With DFT-PBEsol, we obtain for SrCu2Sb2 [P4/nmm] a density of states within about 0.2 eV of the Fermi energy of 0.310 states/eV per atom.